Computed values

crystal & symmetry & system & theory & remark & result & experiment \\
\hline
Al3As2Sb & P3m1 & neutral interstitial Al, 24-site supercell, all Δμ = 0 relative to the elemental phases & r2SCAN meta-GGA & - & formation energy 3.10 eV & - \\
CoRh & C2/m & - & MACE-MPA-0 (machine-learned potential) & - & lowest optical phonon at the zone centre (negative if imaginary) 109.9 cm⁻¹ & - \\
ilmenite-type LiNbO3 & R-3 & (0001) surface, 4.7 Å film & r2SCAN+rVV10 & - & electron affinity 2.37 eV & LiNbO3 (R3c): electron affinity 1.5 eV \\
I-Cu2WS4 & I-42m & sheet, 4 layers & rev-vdW-DF2 & - & cleavage energy 0.32 J/m² & - \\
C2N2Nb3Zr & P3m1 & (11-20) facet, 7.7 Å slab & r2SCAN meta-GGA & doubtful: it includes the strain energy of another functional's geometry & surface energy 3.03 J/m² & - \\
SbVC2 & R3m & sheet, 1 layer & HSE06 hybrid DFT & doubtful: the step to a band edge, which was taken from another method's bands, may not hold here & calculated band gap 1.09 eV & - \\
Fe3InO6 & R3 & - & DFT (PBEsol) & - & density of states within about 0.4 eV of the Fermi level 0.662 states/eV per atom; spin polarisation near the Fermi level -69.80 %; largest spin moment on one atom 3.467 μB & - \\
Cd2HgSe3 & P3m1 & neutral Cd-on-Hg antisite, 24-atom cell, from the pure elements & PBE+D3(BJ) & doubtful: it includes the strain energy of another functional's geometry & formation energy -0.47 eV & - \\
SnP2O7 & P-1 & F substituting for O (site 5 of 7), 1 in 28 & HSE03 & - & calculated widest gap near the Fermi level 3.172 eV; calculated gap between filled and empty levels 1.160 eV; net spin moment of the cell 1 μB; largest spin moment on one atom 0.168 μB & - \\
SnP & I4mm & (100) surface, 7.7 Å film & DFT (PBE) & - & surface energy 0.55 J/m² & - \\
In5NAs4 & Cm & neutral As vacancy (site 3 of 4), 30-atom cell & r2SCAN meta-GGA & - & mean outward shift of the defect site's first shell of neighbours -0.192 Å; largest shift of a host atom 0.397 Å & - \\
AlCu & P-6m2 & (11-20) facet, 9.8 Å slab & DFT (PBE) & - & surface energy 1.08 J/m² & - \\
ordered InSe0.5S0.5 & P2_1/m & - & PET-MAD-S 1.6+D3(BJ) (machine-learned potential) & - & volume 25.1 Å³ per atom & - \\
GeSc2Se2Te2 & Imm2 & (010) facet, 14.2 Å slab & DFT (PBE) & doubtful: it includes the strain energy of another functional's geometry & surface energy 0.25 J/m² & - \\
YSe (yttrium monoselenide) & I4/mmm & Cl substitutional on Se, (001)-oriented, in-plane biaxial strain of -2.4%, 1 of 16 sites doped & r2SCAN meta-GGA & - & density of states within about 0.4 eV of the Fermi level 0.471 states/eV per atom & - \\
AuHf2 & I4/mmm & (001) facet, 5.9 Å slab & DFT (PBE) & - & density of states within about 0.2 eV of the Fermi level 2.119 states/eV per atom & - \\
HfN (hafnium(III) nitride) & P6_3mc & (11-20) facet, 6.9 Å slab & rev-vdW-DF2 & - & work function 3.87 eV & HfN (Fm-3m): work function 3.7 eV \\
Al2GaInO6 & Cm & Si substitutional on In, substitution level 1/4 & DFT (PBEsol) & - & calculated widest gap near the Fermi level 2.668 eV; calculated gap between filled and empty levels 0.000 eV & - \\
ClNaO3 & P2_1/m & (001) facet, 18.7 Å slab & DFT (PBEsol) & - & surface energy 0.10 J/m² & - \\
BiSSbTe2 & R3m & - & PET-OMAD-S+D3(BJ) (machine-learned potential) & - & bulk modulus 49 GPa & - \\
BiLi2NbO6 & R-3 & - & DFT (PBEsol) & - & hole mass (harmonic mean over directions) 2.033 m_e; shear modulus (Hill average) 77.20 GPa; Young's modulus (Hill average) 192.7 GPa; elastic constant C11 227.9 GPa; elastic constant C12 56.38 GPa & - \\
hcp copper & - & (11-20) facet, 3.8 Å slab & DFT (PBE) & - & surface energy 1.50 J/m² & Cu (Fm-3m): mean surface energy 1.67 J/m² \\
GeBi2Te4 & R3m & sheet, 2 layers & rev-vdW-DF2 & - & mean distance to the nearest neighbour 3.034 Å; height between the outermost atoms 25.31 Å; mean spacing of the layers 14.05 Å & - \\
BiCaFS2 & P4/nmm & - & HSE03 & - & calculated band gap 1.08 eV & - \\